Computed values

PaK2Se3 (C2/m), at T = 600 K / r2SCAN+rVV10 / cubic anharmonic force as a percentage of the harmonic force at classical thermal displacements 30 / percentage contribution of four-phonon processes to the scattering of heat-carrying phonons 16 / tunnelling contribution as a percentage of thermal conductivity 18
GaPd2Hf2Sb (I-42d), at T = 300 K / r2SCAN / cubic anharmonic force as a percentage of the harmonic force at classical thermal displacements 14 / percentage contribution of four-phonon processes to the scattering of heat-carrying phonons 3 / tunnelling contribution as a percentage of thermal conductivity 2
NbTiBiO6 (P1), at T = 300 K / r2SCAN / cubic anharmonic force as a percentage of the harmonic force at classical thermal displacements 15 / percentage contribution of four-phonon processes to the scattering of heat-carrying phonons 11 / tunnelling contribution as a percentage of thermal conductivity 26
SnK8Sb4 (Fd-3m), at T = 300 K / r2SCAN+rVV10 / cubic anharmonic force as a percentage of the harmonic force at classical thermal displacements 26 / percentage contribution of four-phonon processes to the scattering of heat-carrying phonons 7 / tunnelling contribution as a percentage of thermal conductivity 17
Mn3YSr2O8 (P4/mmm), at T = 300 K / r2SCAN+U / cubic anharmonic force as a percentage of the harmonic force at classical thermal displacements 17 / percentage contribution of four-phonon processes to the scattering of heat-carrying phonons 7 / tunnelling contribution as a percentage of thermal conductivity 14
antiperovskite Sc3InN (Pm-3m), at 300 K / r2SCAN / cubic anharmonic force as a percentage of the harmonic force at classical thermal displacements 12 / percentage contribution of four-phonon processes to the scattering of heat-carrying phonons 8 / tunnelling contribution as a percentage of thermal conductivity 1
MgCa2N2 (P21/c), at T = 600 K / r2SCAN / cubic anharmonic force as a percentage of the harmonic force at classical thermal displacements 22 / percentage contribution of four-phonon processes to the scattering of heat-carrying phonons 6 / tunnelling contribution as a percentage of thermal conductivity 22
GdKTe4 (P4/nbm), at T = 300 K / r2SCAN+rVV10 / cubic anharmonic force as a percentage of the harmonic force at classical thermal displacements 21 / percentage contribution of four-phonon processes to the scattering of heat-carrying phonons 6 / tunnelling contribution as a percentage of thermal conductivity 7
CoMn2O6 (C2/m), at 600 K / r2SCAN+U+rVV10 / cubic anharmonic force as a percentage of the harmonic force at classical thermal displacements 18 / percentage contribution of four-phonon processes to the scattering of heat-carrying phonons 8 / tunnelling contribution as a percentage of thermal conductivity 1
Au3FeO6 (C2/m), at T = 300 K / r2SCAN+U / cubic anharmonic force as a percentage of the harmonic force at classical thermal displacements 14 / percentage contribution of four-phonon processes to the scattering of heat-carrying phonons 7 / tunnelling contribution as a percentage of thermal conductivity 1
Y2Be2GeO7 (P-421m), at 600 K / r2SCAN / cubic anharmonic force as a percentage of the harmonic force at classical thermal displacements 21 / percentage contribution of four-phonon processes to the scattering of heat-carrying phonons 11 / tunnelling contribution as a percentage of thermal conductivity 26
Mg2TeSe (P3m1), at T = 300 K / r2SCAN+rVV10 / cubic anharmonic force as a percentage of the harmonic force at classical thermal displacements 23 / percentage contribution of four-phonon processes to the scattering of heat-carrying phonons 17 / tunnelling contribution as a percentage of thermal conductivity 0.00